First-principles data

| crystal | functional | valence offset (film less substrate) [eV] | conduction offset (film less substrate) [eV] |
|---|---|---|---|
| R-3m MgAl2Se4(0001) on R-3m RbLaSe2(0001) | r2SCAN+rVV10 with HSE06 band edges | -2.06 | -2.97 |